Calculated properties

Within HSE, monoclinic Au2Ag7PdSn2 in Cm (remark: doubtful) is found to have an alloy formation enthalpy from the Amm2 parent compounds AuAg4Sn and AuPd4Sn of -21.74 meV per atom.